Simulation summary

* alpha-quartz silicon dioxide in No. 154, Al atom occupying a Si lattice site, charge +1, spin 1, about C2 symmetry, nucleus: O with 2 Si at 1.59 to 1.63 Å, 2.54 Å from the atom with the most spin, mean of 2 alike: hybrid DFT (HSE06) (remark: HSE06, which gave the structure, may spread the hole too far) isotropic ¹⁷O hyperfine constant A_iso -5.57 MHz, anisotropic ¹⁷O hyperfine coupling constant b (A∥ = a + 2b) -6.84 MHz, oxygen-17 quadrupole coupling constant (QCC) -4.81 MHz, EFG asymmetry parameter η 0.39, N↑ − N↓ in the atom's Voronoi cell 0.075 electrons, local s-channel spin population (PAW-sphere projection) 0.002 electrons
* monoclinic hafnium dioxide, complex formed by an O-site vacancy and a Sn atom occupying a Hf lattice site, charge +1, spin 1/2, on the O site with 3 Hf at a mean 2.08 Å, about C1 symmetry, nucleus: O with 3 Hf at 2.14 to 2.21 Å and 1 Sn at 2.18 Å, 2.18 Å from the atom with the most spin: PBEsol on HSE06 geometries (remark: this charge is never the stable one) isotropic ¹⁷O hyperfine constant A_iso -58.8 MHz, anisotropic ¹⁷O hyperfine coupling constant b (A∥ = a + 2b) -13.4 MHz, oxygen-17 quadrupole coupling constant (QCC) -2.33 MHz, N↑ − N↓ in the atom's Voronoi cell 0.094 electrons
* corundum (aluminium oxide), Sn atom occupying an Al lattice site, charge 0, spin 1/2, about C3 symmetry, nucleus: O with 4 Al at 1.82 to 2.00 Å, 4.21 Å from the atom with the most spin, mean of 3 alike: PBEsol on HSE06 geometries (remark: this charge is never the stable one) isotropic ¹⁷O hyperfine constant A_iso -9.19 MHz, anisotropic ¹⁷O hyperfine coupling constant b (A∥ = a + 2b) -1.03 MHz, N↑ − N↓ in the atom's Voronoi cell 0.007 electrons